DFT results

orthorhombic ordered W₀.₇₅Mo₀.₂₅ (Cmmm, No. 65), same cell size and shape as W₃Cr by LDA => density of states within about 0.2 eV of the Fermi level 0.515 states/eV per atom, mean Fermi velocity 7.718 10⁵ m/s